Within r2SCAN on HSE06 geometries, Pb on Ga's site in wurtzite GaN (P63mc) (charge 0, spin 1/2, about C3v symmetry, nucleus: N with 3 Ga at 1.92 Å and 1 Pb at 2.25 Å, with the most spin) (remark: in a test radical the isotropic part was over 25% off the all-electron value) is found to have an isotropic ¹⁴N hyperfine coupling a of 59.3 MHz and an axial ¹⁴N hyperfine coupling b (A∥ = a + 2b) of 9.58 MHz.